DFT results

Formula  System  Functional  Remark  log10 of the net rate per site in s⁻¹ at 150 °C, ignoring competing reactions  log10 of the net rate per site in s⁻¹ at 250 °C, ignoring competing reactions  log10 of the net rate per site in s⁻¹ at 350 °C, ignoring competing reactions
clean tungsten (110) surface  reaction SiH2(NEt2)2 → SiH(NEt2)2* + H* (SiH2(NEt2)2 = bis(diethylamino)silane) at a full inhibitor layer of butanethiol (bound by BuSH → C4H9S* + ½ H2; 6.1 per nm²), less one molecule per cell,, surface cell area 1.48 nm², p = 10 Pa  transition-state theory on r2SCAN+rVV10  not checked against measurements; from a constrained structure, not a true saddle; the final products' energy is unknown; the inhibitors move aside, over an unknown barrier; the reference layer relaxed to a lower form; the top may be a constrained point on the way into the layer; with estimated vibrations  -34.1  -28.2  -24.1